First-principles data

Within GGA-PBEsol, interstitial B next to a vacancy of Au in Au (Fm-3m) (remark: not checked against measurements) is found to have a formation energy relative to that of B's most stable site of 0.49 eV.